Computed values

PBE run on copper monoxide (CuO) (No. 131), -4.5% biaxial strain in the (001) plane, other dimensions held finished: DOS near E_F (about ±0.2 eV) = 0.579 states/eV per atom, average Fermi velocity = 2.872 10⁵ m/s
PW91 run on RhCu2Al6 (No. 139), at 3 GPa finished: DOS near E_F (about ±0.2 eV) = 0.345 states/eV per atom